{"formula": "fluorinated monoclinic ZrO2(001), with 7.5 bridging F per nm², after replacing 1.9 O per nm² by 2 F each", "case": "1.07 nm² cell", "xc": "r2SCAN+rVV10", "remark": "a rebuilt layer, which a real surface needn't reach; from a provisional projection", "arithmetic mean of the F-Zr ICOHP over added F atoms bonded to 1 Zr [eV]": -6.87, "mean fluorine–zirconium bond order (ICOBI) for added fluorine bound to 1 Zr": 0.88}